Calculated properties

DFT (PBEsol) predicts that SrPbSiGeO6 (Pmmm) (+3% biaxial strain in the (001) plane, other dimensions held) has an energy difference ΔE with respect to the unstrained lattice of 26.65 meV/atom and a mean in-plane stress (negative in compression) of 12.67 GPa.
PET-MAD-S 1.6 (machine-learned potential) predicts that ordered GaP0.8As0.2 (#119) has a formation enthalpy of -0.50 eV/atom.
DFT-LDA predicts that BGaInP3 (#156) has a calculated VBM–CBM gap of 0.21 eV.
AM05 gives hafnium(IV) carbide (#225) (same cell size and shape as TiC) (remark: without LO-TO splitting) a maximum zone-center phonon frequency (no LO-TO splitting) of 652 1/cm.
DFT (r2SCAN) gives ordered AlAs0.25P0.75 (#215) (same cell size and shape as Ga4AsP3) a calculated minimum direct band gap of 1.643 eV.
PET-MAD-S 1.6 (machine-learned potential) gives ordered Ta0.8Nb0.2N (#187) a formation enthalpy of -1.35 eV/atom.
DFT (r2SCAN) gives ordered In0.5Sc0.5N (#160) a minimum optical phonon frequency ω_min at the Γ point (imaginary modes negative) of 110.2 1/cm.
DFT-LDA predicts that Ti3MoAl8 intermetallic (#38) (under uniaxial strain of -1.5% in the [100] direction) has a calculated VBM–CBM gap of 0.00 eV.